First-principles data

BiSBr [P2_1/m], neutral interstitial Li atom, 24-site supercell, all Δμ = 0 relative to the elemental phases | PBEsol+D3(BJ) (remark: doubtful: it includes the strain energy of another functional's geometry) | ΔEf: -1.43 eV
TaNb2WSe8 [Pmm2], neutral W antisite on the Ta site, 48-site supercell, all Δμ = 0 relative to the elemental phases | vdW-DF3-opt2 (remark: doubtful: it includes the strain energy of another functional's geometry) | ΔEf: 0.70 eV
Mg14GaSn [Amm2], neutral Ga-on-Mg antisite (site 2 of 7), 32-atom cell, from the pure elements | DFT-r2SCAN | ΔEf: -0.12 eV
MgScSe2 [P-3m1], neutral Sc self-interstitial, 36-site supercell, all Δμ = 0 relative to the elemental phases | DFT-PBEsol | ΔEf: 2.90 eV